Simulation summary

Ga5N3PAs (R3m)
functional: LAK
remark: doubtful
D(E) averaged from about 0.2 eV below to about 0.2 eV above EF: 0.046 states/eV per atom